MACE-MPA-0 (machine-learned potential) run on orthorhombic Mn2RhB2 (space group Cmmm) (remark: doubtful: it relaxed to a cell whose proportions differ from the given one's by over 8%) finished: V/N = 9.4 Å³ per atom